## intermediate in the aqueous oxidation of the Si-Si bond of Si(SiH3)2F-SiH3 (a cluster model of silicon) by peracetic acid with HF, 3 further explicit waters, etchant at 1 mol/L, its parts already together, multistep oxidation; at this point: adduct
B3LYP-D4/C-PCM results
Si(central)–Si(leaving) bond length: 2.357 Å
new Si–O bond length: 2.020 Å
angle between the newly formed bond and the leaving-group bond: 85 degrees

## bare (001)-oriented monoclinic ZrO2, reconstructed, recoil ejection of O from the surface, kick along the outward normal to the O atom, which has 3 O-Zr bonds to the surface and lies 1.62 Å below the highest atom, 1.07 nm² cell at 0 K
RPBE on r2SCAN geometries results
remark: not checked against measurements
frozen-geometry removal energy E_rem of neutral O: 8.89 eV

## Ti5Si3 in P63/mcm, dissolved V, rich limits set by the pure elements or spontaneous vacancies, ignoring other compounds
optB86b-vdW on r2SCAN geometries results
remark: the same calculation in r2SCAN missed its lab check
equilibrium activation energy Q for diffusion via Ti vacancies in the Ti-rich limit, measured from its lowest-energy site: 5.82 eV
equilibrium activation energy for diffusion by the Ti vacancy mechanism, relative to its most stable site (Si-rich limit): 4.58 eV

## CO(ads) on (Al,Co)-terminated CoAl(110) with O preadsorbed at 11.0 nm⁻², 0.91 nm² cell
rev-vdW-DF2 results
remark: this method missed its lab check on clean surfaces; the surface itself rearranges; the layer rearranges into a higher form than its reference, and a lower one may exist
Ead (negative = bound): -1.93 eV
ΔE_ads relative to the clean surface (positive = weaker adsorption): 0.36 eV